Computed values

r2SCAN predicts that In$_6$B in Pmmn, #59 has a theoretical electronic band gap of 0.00 eV.